Computed values

Formula	Space group	Case	Method	Remark	Result
InAl5As6	C2	(100) surface, 6.1 Å film	HSE06 hybrid DFT	-	calculated Eg^dir 1.109 eV
ordered GaP0.5Sb0.5	P1, no. 1	cadmium at the gallium position (CdGa) (site 4 of 6), on 1 of 12 sublattice sites	r2SCAN meta-GGA	-	a 4.094 Å; cell length b 7.166 Å; unit-cell parameter c 10.85 Å; avg. dopant–NN distance (4 neighbors) 2.614 Å; change in average atomic volume 1.469 %
Zr2NbSi2	P4/mbm	neutral Nb-on-Zr antisite, 30-atom cell	r2SCAN meta-GGA	-	mean radial shift ⟨Δr⟩ of the defect's first neighbours (negative if inward) -0.033 Å; max. displacement of host atoms 0.048 Å
Nb3Si2	P4/mbm, no. 127	platinum at the silicon position (PtSi), on 1 of 12 sublattice sites	r2SCAN meta-GGA	-	substitution energy 0.05 eV
Ti7GdC8	Fmmm, no. 69	dopants close together	HSE06 hybrid DFT	doubtful: it includes the strain energy of another functional's geometry	pair binding energy (negative = bound) -0.570 eV
VTa3N4 (11-20)	P-6m2, no. 187	5.8 Å thick film	r2SCAN meta-GGA	-	magnetization M 0.05 μ_B/atom
Cr2Se2ClI	Pmm2	-	revTPSS	-	max. atomic spin moment ms 3.041 Bohr magnetons
Cu2PSe4	I-42m	(101) surface, 9.7 Å film	HSE06 hybrid DFT	-	calculated E_gap 0.00 eV
Zn2Cd3SeTe4	R3m, no. 160	-	DFT (PBEsol)	-	Debye temperature ΘD from the average sound velocity 186.2 K
K2PdF4	C2/m	(110) surface, 15.0 Å film	r2SCAN meta-GGA	-	electron affinity χ 2.57 eV
Zn3MgSeSTe2	C2, no. 5	-	DFT (PBEsol)	-	average volume per atom 25.1 A^3/atom
Mg2BaGe2	-	(100) film, ~9 Å thick, outermost Mg replaced by Al	r2SCAN meta-GGA	-	electron work function 3.29 eV
CuBiO3	P21/c	(001) surface, 8.4 Å film	r2SCAN meta-GGA	-	surface energy γ 0.37 J m⁻²
Ir3Na3Cs6OCl17	P1, no. 1	-	HSE06 hybrid DFT	-	a 9.689 Å; cell length b 9.903 Å; unit-cell parameter c 10.13 Å
PdMgCa (100)	Pnma, no. 62	14.5 Å thick film	HSE06 hybrid DFT	-	electron work function 3.69 eV
Ta3GeSi5	-	(001) film, ~13 Å thick ({0001} of the parent hexagonal lattice), outermost Si replaced by Pt	WC	-	electron work function 4.76 eV